Calculated properties

[rev-vdW-DF2] clean AlN(101̄0) surface, ordered monolayer of the thiol C12H10S (R-SH → RS* + H*, R = biphenyl-4-yl, H* on a surface anion), surface density 4.32 molecules per nm², 2 in each cell (remark: this kind of calculation missed its lab check): ML thickness (top atom of uncoated substrate to top atom of film, leaving out H) = 9.5 Å